Calculated properties

Q: What does B2GP-PLYP-D3(BJ)//ωB97X-D3(BJ) give for the gas-phase dissociative electron attachment e⁻ + GeH3(OSiMe3) → GeH2(OSiMe3) + H⁻ (remark: not checked against measurements)?
A: The thermochemical reaction threshold ΔE(0 K) is 2.95 eV.

Q: What does ωB97M-V//r2SCAN+rVV10 give for the reaction O-H* + Ru(tmm)(CO)3 → O-Ru(CO)3(tmm·H)* (Ru(tmm)(CO)3 = tricarbonyl(trimethylenemethane)ruthenium) at a full inhibitor layer of butylphosphonic acid (bound by BuPO3H2 + OH* → PC4H10O3* + H2O; 5.4 per nm²) on amorphous Al2O3 with 7.2 OH per nm² (1.11 nm² cell) (remark: not checked against measurements; a structure isn't fully relaxed; from a constrained structure, not a true saddle; one patch of a glass that a learned potential made; the reference layer relaxed to a lower form; the slab has a lower form)?
A: The transition-state energy relative to the separated reactants is 13.14 eV, the activation barrier from the adsorbed state is 13.76 eV and the inhibitor-induced shift in transition-state energy (inhibited minus uninhibited surface, each at its best site) is 12.49 eV.

Q: What does RPBE on rescaled r2SCAN geometries give for a freestanding 0.96-nm-diameter nanowire oriented along the [110] direction of Rh (Fm-3m) (14 atoms per unit cell) (remark: not checked against measurements)?
A: The energy ΔE above the bulk crystalline phase (T = 0 K) is 0.771 eV per atom and the effective surface energy γ_eff at 0 K (excess energy per nominal area) is 2.09 J m-2.

Q: What does r2SCAN+rVV10 give for a shorted capacitor of wurtzite Al0.67Sc0.33N (0001) between B-ended ZrB2(0001) electrodes (8 cation planes thick, ordered alloy with zigzag chains of the rarer cation, AlB2-type ZrB2 strained to fit the film, abrupt single-domain model, at the interface that the polarization points away from) (remark: not checked against measurements)?
A: The 2D density of N(film)···B(electrode) close contacts is 10.9 per nm², the min. contact length (film N to electrode B) is 1.56 Å, the interatomic distance averaged over N(film)···B(electrode) contacts is 1.58 Å, the 2D density of Sc(film)···B(electrode) close contacts is 21.7 per nm², the min. contact length (film Sc to electrode B) is 2.61 Å and the interatomic distance averaged over Sc(film)···B(electrode) contacts is 2.75 Å.

Q: What does RPBE//rev-vdW-DF2 give for an adsorbed layer of CN on Al-terminated Al3Ta(110) (simulation cell of 1.4 nm² in the surface plane) (remark: not checked against measurements; the surface itself rearranges)?
A: The ΔEf per adsorbate at θ = 4.3 nm⁻² (ref. CH4(g), NH3(g), H2(g)) is 2.63 eV and the ΔEf per adsorbate at θ = 5.7 nm⁻² (ref. CH4(g), NH3(g), H2(g)) is 2.64 eV.

Task: estimate the DFT-PBEsol result for Ge segregated at the Σ5 (210)[001] symmetric tilt grain boundary in fcc Cu (0.86 nm² per solute atom) (remark: the same calculation in r2SCAN missed its lab check).
Answer: E_seg,min (from a bulk Cu substitutional site, negative if bound) -0.41 eV

Task: estimate the r2SCAN (VASP) result for substitutional As on the P site at the (111) intrinsic stacking fault in AlP (F-43m) (defect charge of 0).
Answer: Bader charge on As at the site closest to the fault plane -2.0 e, d_min(As–Al) at the site closest to the fault plane 2.432 Å, distance of the As atom from its nominal position when occupying the site nearest the fault plane 0.00 Å, Bader charge on As in the bulk-like region far from the fault -2.0 e, d_min(As–Al) far from the fault 2.431 Å and off-site shift Δr(As) at a site remote from the fault 0.00 Å

Task: estimate the DFT-r2SCAN result for a Zn atom (bonded to 4 O; 3.95 Å from the defect) at an O vacancy holding one H (charge -1; as H on metal; the missing O was bonded to 3 Ga; nearest metals Ga at 1.5 Å, Ga at 1.6 Å, Ga at 2.1 Å, Ga at 2.7 Å and Ga at 3.4 Å) in amorphous In-Ga-Zn oxide (In:Ga:Zn = 1:4:1) (remark: such values missed their lab check; a learned potential made the glass; metals trap two of the electrons, and in HSE06 such forms are almost never as stable as charge +1).
Answer: ⁶⁷Zn C_Q 24.8 MHz and asymmetry parameter of the nuclear quadrupole interaction 0.65

Q: What does rev-vdW-DF2 give for the reaction Al(CH2CHCH2)I2* → Al(CH2CHCH2)I* + I* on Al/Ir-terminated IrAl(110) (remark: this method puts whole depositions too far uphill)?
A: The energy of reaction with all species adsorbed separately is -0.08 eV.

Task: estimate the r2SCAN+rVV10 result for the band of the Hf-Cl stretch of Cl bonded to Hf (2 modes per cell) at the reacting site after the step O-H* + HfCl4 → O-HfCl3* + HCl on fully passivated Si(100)-2×1 with one OH on each dimer atom along one side of the row and one H on each along the other (lateral cell size 1.2 nm²) (remark: not checked against measurements; this method's intensities are noisy on Si and Ge, and weak ones by twofold or more; the product may have lower forms).
Answer: infrared band strength per cell for out-of-plane polarisation 16 km/mol

Q: What does optB88-vdW//rev-vdW-DF2 give for the reaction Cu(hfac)(vtms)* → Cu(CF3C(O)CC(CF3)O)(vtms)* + H* on Al-terminated θ-CuAl2(001) precovered with 5.5 CH3 per nm² (1.83 nm² cell, hfac: hexafluoroacetylacetonate, vtms: vinyltrimethylsilane, SiC5H12) (remark: the same calculation in rev-vdW-DF2 missed its lab check on clean surfaces' barriers; the surface itself rearranges; the layer rearranges into a higher form than its reference, and a lower one may exist; it may split as it lands)?
A: The barrier height from the adsorbed reactant to the transition state is 2.20 eV.

Q: What does r2SCAN+rVV10 give for polar orthorhombic (Pca21) Hf0.5Zr0.5O2 with La on 6.25% of the cation sites, Ce on 3.12% of the cation sites and compensating vacancies on 1.56% of the O sites (stress-free, one quasi-random Zr15Hf14La2CeO63 cell, single domain, axis 1 the long one and 3 along the polarization as counted from fluorite)?
A: The piezoelectric tensor component e33 at fixed internal coordinates is 0.58 C m⁻², the internal-strain contribution to the piezoelectric constant e33 is -2.10 C m⁻² and the elastic stiffness coefficient C33, clamped-ion contribution is 420 GPa.

Task: estimate the r2SCAN ΔSCF result for a Ga atom (neighbours O at 1.83, 1.85, 1.89 and 1.90 Å; nearest metal Ga at 2.66 Å; 2.74 Å from the defect) at an O vacancy (charge +2; the missing O was bonded to 1 In, 2 Ga and 1 Zn; nearest metals In at 2.4 Å, Ga at 2.5 Å, Zn at 2.5 Å, Ga at 2.7 Å and Ga at 3.3 Å) in low-density a-InGaZnO4 model with ρ = 5.53 g·cm⁻³ (remark: not checked against measurements; a learned potential made the glass; without the cell's charged background, about 0.2 eV higher per unit of positive charge).
Answer: Ga 2p chemical shift in binding energy, referenced to the average of all Ga sites in the defect-free film 0.41 eV

Q: What does r2SCAN-D4//ωB97X-D3(BJ) give for the gas-phase dissociative electron attachment e⁻ + In(OiPr)3 → In(OiPr)2⁻ + OiPr (remark: not checked against measurements)?
A: The thermochemical reaction threshold ΔE(0 K) is 0.38 eV.

Q: What does DFT-r2SCAN give for wurtzite AlN with 16.7% B on the cation sublattice ((0001) film, εxx = εyy = -3%, single SQS cell (Al40B8N48)) (remark: the same calculation in r2SCAN+rVV10 missed its lab check; linear only in small strains; functionals disagree widely)?
A: The thickness-extensional coupling factor squared, k_t² is 0.1 %.

Task: estimate the rev-vdW-DF2//r2SCAN+rVV10 result for the reaction HfCpCl3 → Hf(C5H5)Cl2* + Cl* (HfCpCl3 = trichloro(cyclopentadienyl)hafnium) on hydroxylated monoclinic ZrO2 (-111) surface with a bridging OH density of 4.5 nm⁻² (lateral cell area: 1.33 nm²) (remark: not checked against measurements).
Answer: adsorbed-product state energy with respect to the isolated reactants -2.67 eV